{"compound": "AlH(CH3O) on Al-terminated Al3Ta(110)", "method": "rev-vdW-DF2", "Al-H bond length within the adsorbate [Å]": 1.60}